DFT results

When orthorhombic MoLuN3 (Cmcm, No. 63) is calculated with HSE, the calculated direct band gap is 1.652 eV.